Computed values

We ran RPBE on Au migration along the Σ5 (210)[001] symmetric tilt grain boundary in fcc Rh (remark: the same calculation in r2SCAN missed its lab check) and found that its energy of the substitutional Au above the most stable state of Au there is 0.00 eV, its energy of the pair of substitutional Au and a vacancy on Rh sites above the most stable state of Au there is 0.91 eV and its energy of the Au interstitial or interstitialcy above the most stable state of Au there is 1.09 eV.
When diffusion of Au in the plane of the coincidence interface of Cu(111) with Si-terminated 3C-SiC(111) (near-coincidence 13:9 cell, rotated through 13.9°, SiC layer under -1.4% and -1.4% in-plane strain) is calculated with DFT-PBEsol (remark: the same calculation in r2SCAN missed its lab check; an idealized interface), the energy of the substitutional Au above the most stable state of Au there is 0.00 eV and the energy of the pair of substitutional Au and a vacancy on Cu sites above the most stable state of Au there is 1.03 eV.